First-principles data

## CsRbSn2Cl6 in C2/c
r2SCAN+rVV10 results
magnitude of e²qQ/h at the Rb site: 5.97 MHz
highest Rb NQR frequency: 3.00 MHz
electric field gradient Vzz at Sn: -16.7 ×10²¹ V/m²
EFG asymmetry parameter η at the Sn site: 0.09

## Hf2TiIn3 in Cmmm
r2SCAN results
magnitude of e²qQ/h at the Ti site: 14.3 MHz
highest Ti NQR frequency: 3.05 MHz

## ScVFe2 in P4/mmm, No. 123
r2SCAN results
unscreened intraband plasma energy: 4.73 eV
minimum unscreened ħω_p over polarizations: 4.28 eV
position of the lowest plasmon resonance: 14.89 eV
quasi-static Q_LSPR (−ε1/ε2) at 633 nm: 0.05
solar absorptivity of the opaque material: 41 %
visible light transmittance of a 10 nm film: 23 %

## PdAs in P6_3/mmc, No. 194
r2SCAN results
Pd 4d projected DOS at the Fermi level (states/eV per Pd atom): 0.27
As 4s projected DOS at the Fermi level (states/eV per As atom): 0.081
As 4p projected DOS at the Fermi level (states/eV per As atom): 0.46

## Ca2HgUS6 in R3, No. 146
r2SCAN with spin–orbit coupling results
bandgap (r2SCAN, SOC included): 1.09 eV

## Pd2Pt3Ga in C2/m, No. 12
r2SCAN results
DOS(EF) (with SOC): 0.86 per eV per atom

## Mg3TiPd4 in P4/mmm, No. 123
r2SCAN results
Re(ε) at 633 nm: -7.9
absorptive part ε2 of the complex permittivity for 633 nm light: 13

## La6CuAg5 in Cmmm
r2SCAN results
cell volume per atom: 27.2 Å3/atom

## Sr4Pd2Al3 in C2/m, No. 12
r2SCAN results
unscreened intraband plasma energy: 3.16 eV
minimum unscreened ħω_p over polarizations: 2.34 eV
position of the lowest plasmon resonance: 8.88 eV
quasi-static Q_LSPR (−ε1/ε2) at 633 nm: 0.83
solar absorptivity of the opaque material: 38 %
visible light transmittance of a 10 nm film: 45 %

## RbCuMnS2 in I-4m2
r2SCAN results
cell volume per atom: 21.4 Å3/atom

## ordered W0.5Mo0.5Te0.5S1.5 in P3m1, No. 156
r2SCAN+rVV10 results
remark: metallic, and in good metals electrons carry most of the heat
K/μ: 1.49
vl: 3.87 km s⁻¹
shear wave velocity: 2.30 km s⁻¹
average elastic wave velocity vm: 2.55 km s⁻¹
θD: 281 K
minimum lattice thermal conductivity κ_min: 0.65 W/mK

## ordered Cs0.25Rb0.75H in I4/mmm, No. 139
r2SCAN+rVV10 results
effective hole mass parallel to the ab plane: 0.87 m₀
hole eff. mass (c direction): 1.2 m₀